Computed values

[PET-MAD corrected by r2SCAN+U, by classical dynamics] Cu3B7O12 (F-43c), element: Cu, temperature: 600, vacancies: 4 (remark: an upper limit): log10 of the Cu tracer diffusion coefficient (or its upper bound) at 600 K with 4% Cu vacancies, from MD with a DFT-corrected potential = -7.28 cm²/s, log₁₀ σ_Cu (ionic, 600 K, 4% of Cu sites vacant, MD with DFT-corrected potential, value or upper limit) = -2.70 S/cm